Relaxed structures from a DFT study of Ge on Hf's site near the interface of amorphous HfO2 on amorphous SiO2

They can include metastable forms and reference structures, such as a clean host or a free molecule. Learned potentials proposed many of the starting structures, and made any amorphous part.

A periodic cell (GeHf39O150Si35), relaxed in r2SCAN:
225
Lattice="11 0 0 0 11 0 0 0 24.3671" pbc="T T T"
O 7.018 3.701 0.125
Hf 8.022 7.375 0.118
Si 7.954 2.361 0.186
Ge 3.393 10.995 0.207
O 0.574 8.837 0.402
O 1.341 3.143 0.53
O 6.984 1.244 0.939
Hf 4.208 7.72 0.883
O 1.758 0.242 0.99
O 9.297 2.778 1.046
Hf 10.627 4.589 1.121
O 6.114 8.062 1.239
Hf 10.841 10.481 1.307
O 8.748 5.795 1.421
O 8.928 8.694 1.405
Hf 7.231 10.072 1.516
O 3.933 0.836 1.796
O 8.987 0.119 1.984
Hf 2.163 2.035 2.109
O 3.162 9.029 2.142
O 0.679 5.814 2.272
O 3.473 6.589 2.424
O 4.148 3.31 2.542
O 0.183 1.29 2.671
Hf 5.652 1.924 2.704
O 0.227 9.116 2.915
O 5.762 10.761 2.924
O 7.384 2.973 2.96
Hf 9.255 1.857 3.075
Hf 7.937 4.95 3.144
O 9.83 4.093 3.201
Hf 1.738 7.658 3.226
O 1.463 3.369 3.441
Hf 9.377 8.312 3.397
O 7.553 9.172 3.35
Hf 3.671 10.381 3.522
O 6.017 5.476 3.595
Hf 4.054 5.065 3.662
O 2.506 0.939 3.924
Hf 0.41 4.985 4.31
O 8.354 6.661 4.255
O 8.186 0.605 4.362
O 10.938 7.101 4.387
O 2.235 5.942 4.57
O 2.688 8.727 4.638
O 5.405 1.657 4.652
Hf 6.645 10.142 4.862
Hf 1.18 1.979 5.088
O 10.064 2.288 5.115
O 4.65 10.168 5.231
O 3.904 3.855 5.319
O 9.345 9.09 5.314
O 7.677 4.41 5.412
O 6.167 8.196 5.445
Hf 6.606 6.243 5.616
O 4.534 6.272 5.562
O 0.335 0.151 5.711
O 1.307 3.887 5.836
O 10.204 5.282 5.997
Hf 9.242 0.3 6.061
Hf 9.889 7.292 6.207
Hf 4.154 8.351 6.169
Hf 4.514 2.211 6.366
Hf 9.107 3.599 6.54
O 2.483 1.646 6.643
Hf 2.797 5.148 6.582
O 7.327 10.634 6.698
O 8.079 6.783 7.021
O 8.43 1.807 7.128
O 0.504 8.015 7.144
Hf 0.861 10.053 7.263
O 2.811 9.72 7.388
O 4.931 0.561 7.544
O 3.201 7.003 7.471
O 5.98 2.891 7.604
O 9.83 10.31 7.775
O 3.47 3.69 7.945
O 5.119 8.749 7.919
O 0.039 3.03 7.989
O 1.29 5.497 8.021
O 5.841 5.769 8.109
Hf 6.819 0.97 8.231
O 8.827 4.253 8.433
Hf 1.861 2.248 8.535
O 0.924 0.459 8.709
Hf 1.713 7.395 8.82
Hf 7.807 6.035 8.921
Hf 4.064 10.339 8.965
Hf 10.844 4.626 9.203
O 9.814 6.495 9.226
Hf 5.143 4.016 9.252
Hf 4.933 7.362 9.35
O 3.368 1.283 9.506
O 8.466 1.126 9.646
O 0.451 8.931 9.587
O 6.146 10.451 9.597
O 3.214 8.487 9.68
Hf 10.125 10.808 9.744
O 6.974 7.602 9.806
O 3.798 5.799 9.944
O 5.989 2.208 10.062
O 6.918 4.629 10.189
O 1.408 3.54 10.27
O 1.082 6.255 10.494
Hf 7.991 2.908 10.587
O 9.091 9.281 10.671
O 9.851 3.723 10.873
Hf 10.406 7.657 10.878
O 4.017 3.656 11.024
Hf 7.081 9.352 11.004
O 10.849 0.929 11.152
O 5.148 8.333 11.292
O 3.926 10.592 11.252
Hf 4.204 1.681 11.398
Hf 2.611 5.078 11.471
Hf 0.278 2.653 11.892
O 8.942 6.64 11.869
Si 4.186 9.303 12.192
O 7.343 10.883 12.196
O 2.377 1.925 12.339
O 7.867 2.433 12.448
O 0.352 7.831 12.566
O 5.434 1.577 12.911
O 1.031 4.382 12.988
O 3.503 5.932 13.023
O 7.24 8.203 12.99
O 2.89 8.711 12.951
Si 6.996 1.196 13.061
Si 8.368 7.035 13.303
O 5.193 9.734 13.421
Si 1.841 1.46 13.836
O 0.322 1.972 13.783
O 1.917 10.881 13.931
O 7.684 5.837 14.138
Si 0.037 7.592 14.12
Si 6.163 8.686 14.171
O 9.645 4.18 14.3
O 9.432 7.768 14.287
Si 2.243 9.371 14.301
Si 4.32 6.062 14.408
Si 0.246 4.574 14.452
O 5.364 7.327 14.483
O 7.398 0.959 14.605
O 5.058 4.628 14.635
O 0.437 6.155 14.7
O 2.802 2.164 14.904
O 0.914 8.69 14.897
Si 8.394 4.79 15.163
O 7.065 9.419 15.299
O 3.33 9.325 15.479
Si 7.699 10.882 15.748
O 7.216 3.847 15.797
O 0.703 3.892 15.845
O 3.441 6.3 15.768
Si 5.593 3.922 16.001
O 9.272 10.962 16.156
O 4.948 2.455 16.293
Si 3.392 2.01 16.401
O 9.113 5.54 16.404
O 3.071 0.526 16.921
O 0.331 1.445 16.898
Si 3.377 9.953 16.957
O 6.987 0.298 17.132
Si 0.898 2.967 17.154
O 5.021 4.824 17.247
Si 4.116 6.184 17.247
Si 9.991 0.684 17.429
O 2.506 2.948 17.386
O 4.882 9.86 17.407
O 5.181 7.349 17.596
O 2.445 9.096 17.947
Si 8.893 5.785 17.979
O 9.139 1.853 18.2
O 7.524 6.546 18.193
Si 6.162 10.384 18.153
O 2.956 6.448 18.353
O 0.153 3.493 18.505
O 10.105 6.663 18.565
O 6.953 9.037 18.578
O 10.233 10.556 18.571
O 8.706 4.385 18.745
Si 6.384 7.529 18.658
Si 2.564 7.894 19.03
Si 9.657 3.136 19.057
O 5.764 0.264 19.438
O 1.155 7.752 19.739
Si 10.629 7.332 19.934
Si 9.694 10.271 20.079
O 5.946 7.168 20.181
O 3.645 8.355 20.162
O 9.812 8.678 20.337
O 8.159 10.712 20.313
Si 6.802 0.503 20.644
O 9.541 2.896 20.666
O 7.056 2.079 20.794
O 10.511 0.2 21.11
O 10.519 6.242 21.134
Si 4.669 7.532 21.109
Si 8.223 2.843 21.61
O 3.895 6.198 21.591
O 7.683 4.312 22.006
O 6.121 10.93 21.986
O 5.2 8.454 22.368
Si 0.241 0.39 22.531
O 0.951 1.874 22.532
O 1.353 10.185 22.525
Si 10.755 6.592 22.704
O 1.163 7.455 22.718
O 2.585 4.059 22.768
O 5.121 4.246 22.812
Si 3.79 5.171 22.854
O 8.419 2.035 23.021
Si 5.94 9.747 23.033
Si 6.63 4.636 23.204
O 9.474 7.422 23.211
Si 2.032 2.677 23.425
Si 1.475 8.861 23.462
O 6.728 6.173 23.594
O 3.26 1.604 23.735
O 10.837 5.296 23.687
O 7.328 9.363 23.793
O 10.359 0.195 23.855
O 3.042 9.101 23.968
O 3.743 6.135 24.149
O 5.093 10.36 24.323

A periodic cell (GeHf39O150Si35, charge -2), relaxed in r2SCAN:
225
Lattice="11 0 0 0 11 0 0 0 24.3671" pbc="T T T"
Si 8.104 2.473 0.166
Hf 7.782 7.404 0.222
O 1.102 3.494 0.509
O 0.809 8.983 0.5
O 7.252 1.323 0.989
Hf 4.085 7.451 0.955
O 9.373 2.944 1.073
Hf 10.579 4.816 1.174
O 5.982 7.833 1.222
O 8.603 5.91 1.535
O 8.885 8.662 1.466
Hf 0.251 10.616 1.47
O 2.127 0.275 1.638
O 4.37 1.285 1.613
Hf 7.564 10.26 1.617
O 9.321 0.182 2.02
Hf 2.442 2.32 1.964
O 0.617 6.027 2.343
O 3.143 8.858 2.348
O 3.288 6.455 2.536
O 4.378 3.46 2.667
O 0.36 1.601 2.837
O 5.879 10.877 2.777
Hf 5.827 2.048 2.905
Hf 3.737 10.661 2.865
O 7.489 3.132 2.989
O 0.236 9.143 2.985
Hf 9.369 2.004 3.065
O 9.857 4.238 3.23
Hf 7.919 5.088 3.278
O 1.728 3.664 3.369
Hf 1.7 7.704 3.399
Hf 9.404 8.328 3.416
O 7.614 9.293 3.452
O 6.006 5.582 3.71
O 2.886 1.274 3.84
Hf 4.015 5.102 3.792
O 8.172 0.733 4.238
Hf 0.431 5.028 4.365
O 8.324 6.776 4.422
O 10.855 7.078 4.445
O 4.4 10.003 4.742
O 5.583 1.522 4.813
O 2.195 5.998 4.764
Hf 6.442 10.247 4.795
Hf 1.284 2.024 4.861
O 10.065 2.391 5.077
O 2.128 8.694 5.124
O 9.528 9.141 5.309
O 0.336 0.246 5.411
O 3.967 3.865 5.434
O 7.648 4.485 5.495
O 6.1 8.297 5.471
O 4.478 6.351 5.604
Hf 6.535 6.351 5.705
O 1.308 3.841 5.83
Hf 9.253 0.313 5.913
O 10.206 5.285 6.089
Hf 4.031 8.418 6.114
Hf 9.809 7.291 6.236
Hf 4.469 2.149 6.389
Hf 9.093 3.589 6.522
O 2.472 1.591 6.562
O 7.335 10.621 6.574
Hf 2.769 5.115 6.668
Hf 0.982 9.864 6.685
O 8.436 1.768 7.066
O 8.031 6.831 7.113
O 0.426 7.945 7.236
O 2.839 9.692 7.369
O 4.929 0.437 7.464
O 3.182 6.978 7.538
O 5.958 2.787 7.649
O 9.934 10.25 7.555
O 5.08 8.688 7.88
O 0.026 2.959 8.016
O 3.429 3.584 7.986
Hf 6.843 0.88 8.149
O 1.274 5.461 8.086
O 5.811 5.694 8.091
O 1.017 0.213 8.345
Hf 1.786 2.042 8.461
O 8.809 4.169 8.455
Hf 1.673 7.386 8.845
Hf 7.781 5.94 8.945
Hf 4.035 10.287 8.952
Hf 10.836 4.546 9.218
Hf 5.112 3.929 9.256
O 9.763 6.393 9.329
Hf 4.892 7.308 9.303
O 3.35 1.2 9.5
O 6.135 10.376 9.546
Hf 10.28 10.62 9.485
O 8.456 1.016 9.564
O 3.197 8.463 9.697
O 0.443 8.869 9.708
O 6.928 7.495 9.828
O 3.798 5.729 9.949
O 5.965 2.11 10.088
O 6.899 4.521 10.186
O 1.419 3.511 10.268
Hf 7.997 2.78 10.511
O 9.07 9.21 10.548
O 1.077 6.249 10.556
O 0.082 0.943 10.704
O 9.845 3.607 10.869
Hf 10.381 7.607 10.93
Hf 7.089 9.295 10.931
O 4.015 3.578 11.035
O 5.15 8.279 11.298
O 3.923 10.532 11.278
Hf 4.25 1.607 11.382
Hf 2.586 4.997 11.425
Hf 0.304 2.519 11.791
O 8.996 6.583 12.023
Si 4.199 9.242 12.204
O 7.316 10.783 12.178
O 2.403 1.82 12.319
O 7.918 2.302 12.392
O 0.298 8.012 12.608
O 5.463 1.522 12.931
O 0.985 4.259 12.931
Si 7.02 1.107 13.038
O 3.448 5.838 13.014
O 7.261 8.176 13.026
O 2.947 8.613 13.024
Si 8.393 7.047 13.418
O 5.186 9.701 13.446
O 0.29 1.746 13.654
Si 1.84 1.349 13.79
O 2.02 10.787 14.001
Si 0.041 7.632 14.138
Si 6.143 8.631 14.168
O 9.605 4.123 14.284
O 7.697 5.87 14.277
Si 0.204 4.545 14.355
Si 4.294 5.998 14.366
O 5.331 7.266 14.417
O 9.445 7.814 14.4
Si 2.342 9.28 14.386
O 7.468 0.852 14.579
O 5.06 4.579 14.607
O 0.397 6.128 14.556
O 2.731 2.128 14.876
O 1.012 8.596 14.99
Si 8.396 4.731 15.199
O 7.004 9.339 15.349
O 3.42 9.255 15.595
O 0.716 3.888 15.739
O 3.436 6.245 15.742
O 7.204 3.777 15.79
Si 7.621 10.812 15.784
Si 5.58 3.881 15.978
O 4.892 2.433 16.27
O 9.154 10.854 16.345
Si 3.34 1.97 16.36
O 9.161 5.399 16.457
O 0.237 1.477 16.778
O 3.028 0.483 16.888
O 6.745 0.285 17.054
Si 0.855 2.974 17.054
Si 3.313 9.912 17.068
O 5.055 4.812 17.22
Si 4.171 6.188 17.194
O 2.452 2.91 17.343
O 5.251 7.37 17.436
Si 9.982 0.698 17.465
O 4.691 9.861 17.832
Si 8.898 5.758 18.006
O 2.302 9.036 17.976
O 7.546 6.566 18.132
O 9.1 1.871 18.194
Si 6.117 10.4 18.234
O 3.067 6.449 18.346
O 0.113 3.529 18.391
O 6.977 9.058 18.53
O 10.114 6.637 18.566
Si 6.391 7.547 18.577
O 10.474 10.731 18.665
O 8.674 4.39 18.826
Si 9.664 3.147 19.037
Si 2.565 7.841 19.061
O 5.936 0.298 19.542
O 1.207 7.492 19.789
Si 10.634 7.29 19.951
O 5.881 7.155 20.062
Si 9.923 10.33 20.15
O 3.621 8.377 20.174
O 9.957 8.728 20.239
O 8.388 10.787 20.299
O 9.711 2.886 20.641
Si 7.025 0.528 20.7
O 7.241 2.111 20.81
Si 4.715 7.617 21.109
O 10.291 6.304 21.18
O 10.746 0.097 21.295
Si 8.408 2.881 21.614
O 3.964 6.346 21.745
O 7.827 4.344 21.94
O 6.443 10.983 22.076
O 5.398 8.586 22.213
O 1.129 1.991 22.476
Si 0.582 0.439 22.648
O 5.195 4.218 22.553
O 2.526 4.268 22.639
O 0.811 7.739 22.624
Si 10.461 6.838 22.725
O 1.734 10.277 22.708
Si 3.889 5.161 22.853
O 8.649 2.108 23.033
Si 6.679 4.636 23.061
Si 5.907 9.852 23.089
O 9.162 7.645 23.181
O 6.728 6.166 23.45
Si 1.868 3.04 23.465
Si 1.637 8.834 23.504
O 10.623 5.587 23.757
O 3.108 8.29 23.829
O 10.791 0.404 24.039
O 7.19 9.48 24.047
O 4.791 10.529 24.039
Ge 4.801 1.421 24.068
O 3.008 2.199 24.256
O 7.066 3.716 24.363
O 3.968 5.699 24.357

A periodic cell (GeHf39O150Si35, charge +1, net moment 1 μB), relaxed in r2SCAN:
225
Lattice="11 0 0 0 11 0 0 0 24.3671" pbc="T T T"
O 6.951 3.581 0.078
Si 7.997 2.345 0.19
Hf 7.828 7.342 0.211
O 1.317 3.199 0.414
O 0.676 8.83 0.464
Hf 4.175 7.469 0.883
O 7.113 1.211 1.04
O 2.103 0.204 1.073
O 9.321 2.815 1.052
Hf 10.506 4.718 1.124
O 6.056 8.035 1.258
Hf 10.979 10.498 1.388
O 8.687 5.797 1.49
O 8.838 8.626 1.464
Hf 7.278 10.087 1.593
O 4.083 1.776 1.702
O 9.124 0.049 2.022
Hf 2.107 2.141 2.031
O 3.108 8.869 2.091
O 0.684 5.837 2.261
O 3.424 6.46 2.469
O 0.256 1.299 2.562
O 4.679 3.587 2.682
Hf 5.814 1.932 2.803
O 5.552 10.763 2.778
O 0.247 9.148 2.934
O 7.506 3.043 3.022
Hf 9.298 1.888 3.067
O 9.895 4.122 3.211
Hf 1.725 7.595 3.189
Hf 7.979 4.998 3.334
O 1.584 3.405 3.435
Hf 9.37 8.392 3.446
O 7.513 9.271 3.448
Hf 3.565 10.249 3.469
O 6.118 5.662 3.734
O 2.555 0.929 3.809
Hf 4.164 5.179 3.827
O 8.155 0.673 4.309
Hf 0.459 4.987 4.332
O 8.425 6.77 4.387
O 10.948 7.106 4.352
O 2.248 5.956 4.65
O 2.665 8.694 4.616
O 5.566 1.544 4.765
Hf 6.529 10.28 4.899
Hf 1.28 1.949 5.077
O 10.133 2.262 5.057
O 4.536 10.176 5.193
O 9.446 9.164 5.333
O 3.932 3.829 5.363
O 7.761 4.482 5.476
O 6.132 8.271 5.5
O 4.556 6.282 5.646
O 0.388 0.158 5.687
O 1.329 3.851 5.843
Hf 6.64 6.343 5.763
Hf 9.267 0.289 6.009
O 10.267 5.296 6.009
Hf 9.918 7.298 6.189
Hf 4.124 8.373 6.208
Hf 4.56 2.193 6.403
O 2.526 1.619 6.644
Hf 9.204 3.581 6.583
Hf 2.797 5.126 6.642
O 7.346 10.645 6.671
O 8.463 1.803 7.095
O 8.15 6.872 7.099
O 0.527 8.012 7.146
Hf 0.869 10.05 7.254
O 2.819 9.711 7.413
O 3.197 6.996 7.498
O 4.965 0.535 7.56
O 6.015 2.877 7.636
O 9.846 10.356 7.752
O 5.123 8.738 7.943
O 0.049 3.032 7.986
O 3.494 3.663 7.976
O 1.306 5.48 8.058
O 5.913 5.785 8.079
Hf 6.857 0.969 8.249
O 8.861 4.266 8.434
Hf 1.879 2.23 8.554
O 0.943 0.454 8.702
Hf 1.716 7.401 8.838
Hf 7.855 6.044 8.968
Hf 4.088 10.325 8.998
Hf 10.86 4.611 9.245
Hf 5.175 4.004 9.283
O 9.854 6.475 9.294
Hf 4.954 7.35 9.378
O 3.386 1.261 9.518
O 8.488 1.137 9.644
O 0.459 8.94 9.582
O 6.171 10.443 9.607
O 3.228 8.464 9.705
Hf 10.139 10.798 9.737
O 6.989 7.59 9.842
O 3.864 5.755 9.943
O 6.012 2.194 10.082
O 6.946 4.622 10.204
O 1.422 3.508 10.276
O 1.127 6.262 10.527
Hf 8 2.893 10.629
O 9.106 9.274 10.668
O 9.868 3.691 10.89
Hf 10.444 7.675 10.921
O 4.034 3.623 11.034
Hf 7.103 9.347 11.029
O 10.871 0.901 11.144
O 5.167 8.319 11.31
O 3.935 10.567 11.271
Hf 4.218 1.655 11.425
Hf 2.626 5.049 11.47
Hf 0.295 2.611 11.917
O 9.004 6.646 11.914
Si 4.213 9.287 12.223
O 7.373 10.901 12.176
O 2.389 1.877 12.352
O 7.873 2.439 12.491
O 0.38 7.916 12.6
O 5.447 1.557 12.935
O 1.058 4.344 12.981
O 3.503 5.916 12.996
O 7.291 8.212 13.008
O 2.957 8.681 13.033
Si 7.013 1.181 13.081
Si 8.419 7.048 13.344
O 5.243 9.735 13.425
O 0.334 1.896 13.786
Si 1.864 1.42 13.859
O 2.009 10.85 14.01
O 7.713 5.844 14.15
Si 0.083 7.617 14.151
Si 6.181 8.657 14.175
O 9.662 4.162 14.251
O 9.476 7.785 14.334
Si 0.257 4.571 14.431
Si 4.327 6.038 14.375
O 5.375 7.295 14.419
Si 2.337 9.342 14.396
O 7.436 0.9 14.607
O 5.054 4.6 14.599
O 0.459 6.148 14.662
O 2.796 2.181 14.912
O 0.999 8.655 14.969
Si 8.399 4.737 15.126
O 7.046 9.361 15.343
O 3.429 9.306 15.587
O 7.212 3.787 15.726
O 3.455 6.295 15.733
O 0.701 3.885 15.822
Si 7.633 10.841 15.786
Si 5.596 3.908 15.97
O 4.931 2.462 16.304
O 9.173 10.901 16.301
Si 3.381 2.011 16.408
O 9.108 5.429 16.399
O 3.071 0.519 16.914
O 0.274 1.45 16.875
O 6.758 0.29 17.06
Si 0.873 2.963 17.132
Si 3.328 9.946 17.069
O 5.071 4.848 17.207
Si 4.184 6.222 17.19
O 2.474 2.929 17.395
O 5.285 7.386 17.427
Si 9.974 0.679 17.481
O 4.7 9.843 17.843
Si 8.889 5.721 17.962
O 2.288 9.083 17.958
O 7.585 6.58 18.194
Si 6.124 10.4 18.226
O 9.108 1.828 18.262
O 3.064 6.495 18.33
O 0.122 3.499 18.475
O 10.165 6.54 18.487
Si 6.413 7.562 18.575
O 7.001 9.075 18.55
O 10.335 10.607 18.644
O 8.66 4.354 18.786
Si 2.523 7.877 19.027
Si 9.652 3.129 19.075
O 5.945 0.311 19.525
O 1.146 7.575 19.753
Si 10.596 7.223 19.873
O 5.857 7.175 20.05
Si 9.805 10.184 20.112
O 3.555 8.39 20.184
O 9.765 8.581 20.192
O 8.361 10.788 20.503
Si 6.966 0.569 20.722
O 9.657 2.896 20.697
O 7.182 2.154 20.816
O 10.314 6.193 21.102
Si 4.662 7.595 21.057
O 10.854 10.794 21.202
Si 8.347 2.88 21.657
O 3.937 6.302 21.689
O 6.231 0.086 22.071
O 7.81 4.339 22.093
O 5.317 8.569 22.2
O 0.916 1.921 22.424
O 0.76 7.697 22.522
Si 0.397 0.388 22.567
O 2.528 4.168 22.579
O 5.159 4.173 22.591
Si 10.457 6.689 22.64
Si 3.853 5.125 22.802
O 1.812 10.337 22.874
O 8.534 2.016 23.047
Si 5.86 9.854 23.005
O 9.154 7.471 23.149
Si 6.61 4.562 23.178
Si 1.959 2.84 23.28
O 3.217 1.788 23.476
Si 1.542 8.659 23.523
O 10.705 5.472 23.703
O 6.616 6.076 23.676
O 3.061 8.315 23.794
O 10.566 0.177 23.897
O 7.144 9.485 23.935
Ge 3.11 0.13 23.983
O 4.687 10.418 24.052
O 3.863 5.752 24.278

A periodic cell (GeHf39O150Si35, charge -1, net moment 1 μB), relaxed in r2SCAN:
225
Lattice="11 0 0 0 11 0 0 0 24.3671" pbc="T T T"
Si 8.091 2.442 0.115
Hf 7.77 7.381 0.235
O 1.151 3.425 0.506
O 0.842 8.988 0.533
O 7.163 1.261 0.814
Hf 4.091 7.412 0.981
O 9.332 2.905 1.069
Hf 10.561 4.771 1.173
O 5.98 7.814 1.261
O 8.591 5.881 1.528
O 8.853 8.666 1.467
Hf 0.242 10.63 1.476
O 2.14 0.287 1.617
O 4.381 1.273 1.646
Hf 7.544 10.255 1.628
O 9.274 0.212 1.984
Hf 2.402 2.319 2.017
O 0.591 5.991 2.332
O 3.142 8.845 2.366
O 3.26 6.431 2.542
O 4.32 3.433 2.699
O 0.349 1.573 2.823
O 5.861 10.899 2.818
Hf 3.716 10.629 2.927
Hf 5.78 2.061 3.044
O 7.458 3.087 2.971
O 0.206 9.148 2.985
Hf 9.365 1.998 3.087
O 9.832 4.206 3.227
Hf 7.898 5.064 3.286
O 1.681 3.636 3.39
Hf 1.672 7.685 3.388
Hf 9.38 8.318 3.422
O 7.599 9.297 3.466
O 5.984 5.532 3.717
Hf 3.986 5.096 3.827
O 2.862 1.257 3.86
O 8.165 0.731 4.253
Hf 0.403 5.021 4.376
O 8.301 6.757 4.409
O 10.835 7.072 4.436
O 2.171 5.993 4.763
O 4.388 9.986 4.768
Hf 6.43 10.223 4.832
O 5.548 1.525 4.911
Hf 1.274 2.019 4.934
O 10.072 2.387 5.092
O 2.122 8.685 5.1
O 9.514 9.13 5.311
O 0.313 0.232 5.407
O 3.913 3.825 5.434
O 7.65 4.46 5.489
O 6.087 8.264 5.472
O 4.471 6.307 5.618
Hf 6.53 6.315 5.728
O 1.275 3.857 5.843
Hf 9.241 0.297 5.93
O 10.184 5.287 6.087
Hf 4.027 8.377 6.131
Hf 9.795 7.286 6.246
Hf 4.403 2.163 6.501
O 2.412 1.601 6.635
Hf 9.099 3.576 6.551
Hf 0.994 9.817 6.633
O 7.326 10.61 6.591
Hf 2.741 5.091 6.702
O 8.433 1.757 7.08
O 8.025 6.824 7.116
O 0.414 7.936 7.236
O 2.841 9.659 7.355
O 4.933 0.422 7.476
O 3.168 6.966 7.537
O 9.882 10.218 7.571
O 5.951 2.786 7.695
O 5.083 8.676 7.88
O 0.007 2.982 8.003
O 3.435 3.602 8.007
O 1.253 5.477 8.098
O 5.822 5.705 8.094
Hf 6.838 0.88 8.173
O 1.006 0.122 8.267
O 8.797 4.177 8.466
Hf 1.663 1.952 8.614
Hf 1.67 7.402 8.855
Hf 7.781 5.949 8.963
Hf 4.035 10.277 8.953
Hf 10.825 4.565 9.224
Hf 5.105 3.943 9.286
O 9.763 6.408 9.338
Hf 4.909 7.313 9.322
O 3.351 1.187 9.494
Hf 10.291 10.63 9.451
O 8.473 1.028 9.591
O 6.135 10.377 9.556
O 3.205 8.459 9.7
O 0.448 8.887 9.712
O 6.943 7.513 9.835
O 3.82 5.732 9.96
O 5.965 2.111 10.115
O 6.893 4.538 10.207
O 1.419 3.562 10.273
O 0.277 1.119 10.399
Hf 7.98 2.792 10.535
O 1.085 6.283 10.571
O 9.086 9.246 10.565
O 9.839 3.604 10.875
Hf 10.384 7.632 10.945
O 4.003 3.572 11.046
Hf 7.102 9.309 10.951
O 5.16 8.281 11.301
O 3.92 10.527 11.279
Hf 4.257 1.6 11.392
Hf 2.593 5.016 11.427
Hf 0.314 2.536 11.772
O 9.008 6.602 12.037
Si 4.205 9.24 12.209
O 7.316 10.804 12.186
O 2.396 1.804 12.302
O 7.911 2.317 12.413
O 0.285 8.08 12.618
O 5.454 1.529 12.948
O 0.976 4.231 12.918
O 3.446 5.844 13.016
O 7.27 8.193 13.036
O 2.963 8.592 13.03
Si 7.014 1.12 13.058
Si 8.399 7.061 13.432
O 5.192 9.709 13.445
O 0.263 1.666 13.578
Si 1.826 1.316 13.764
O 2.031 10.761 13.984
Si 0.043 7.654 14.141
Si 6.144 8.64 14.177
O 9.599 4.125 14.271
Si 0.194 4.553 14.338
O 7.699 5.881 14.282
Si 4.298 6.005 14.365
O 5.334 7.272 14.415
O 9.45 7.825 14.421
Si 2.361 9.261 14.394
O 0.401 6.134 14.499
O 7.463 0.86 14.595
O 5.066 4.587 14.595
O 2.688 2.115 14.858
O 1.034 8.58 15.008
Si 8.396 4.735 15.196
O 6.998 9.347 15.363
O 3.443 9.254 15.598
O 0.717 3.894 15.711
O 3.433 6.247 15.735
O 7.203 3.781 15.787
Si 7.615 10.819 15.799
Si 5.576 3.882 15.965
O 4.879 2.433 16.232
Si 3.329 1.967 16.333
O 9.177 5.399 16.45
O 9.15 10.858 16.356
O 0.234 1.49 16.759
O 3.021 0.482 16.872
Si 0.858 2.985 17.029
O 6.738 0.294 17.068
Si 3.313 9.915 17.069
O 5.051 4.81 17.211
Si 4.162 6.183 17.189
O 2.453 2.916 17.318
O 5.23 7.376 17.439
Si 9.992 0.705 17.462
O 4.676 9.88 17.864
Si 8.895 5.766 17.994
O 2.294 9.028 17.961
O 7.538 6.57 18.095
O 9.118 1.875 18.206
Si 6.111 10.405 18.246
O 3.051 6.436 18.338
O 0.12 3.557 18.359
O 6.971 9.061 18.53
O 10.097 6.652 18.578
Si 6.388 7.549 18.56
O 10.501 10.733 18.655
O 8.671 4.398 18.814
Si 9.681 3.169 19.018
Si 2.555 7.832 19.043
O 5.952 0.298 19.565
O 1.207 7.491 19.796
Si 10.633 7.296 19.959
O 5.893 7.152 20.053
Si 9.953 10.341 20.14
O 3.616 8.369 20.152
O 9.974 8.741 20.262
O 8.419 10.806 20.29
O 9.757 2.937 20.629
Si 7.071 0.573 20.676
O 7.285 2.157 20.761
Si 4.724 7.634 21.078
O 10.298 6.314 21.196
O 10.779 0.114 21.283
Si 8.444 2.926 21.582
O 4 6.374 21.767
O 7.832 4.376 21.925
O 6.515 0.082 22.096
O 5.398 8.665 22.142
O 1.228 1.939 22.5
O 5.184 4.191 22.548
Si 0.611 0.408 22.644
O 2.527 4.285 22.621
Si 10.478 6.807 22.748
O 0.852 7.678 22.694
O 1.744 10.233 22.708
Si 3.897 5.169 22.844
O 8.689 2.14 22.991
Si 6.674 4.635 23.039
Si 5.934 9.905 23.017
O 9.184 7.614 23.23
Si 1.923 3.038 23.448
O 6.699 6.161 23.453
Si 1.664 8.812 23.537
O 10.621 5.525 23.754
O 3.159 8.319 23.868
O 4.736 10.633 23.884
O 10.805 0.388 24.03
O 7.112 9.479 24.059
Ge 4.757 1.371 24.249
O 3.163 2.276 24.227
O 7.035 3.676 24.321
O 3.963 5.678 24.359
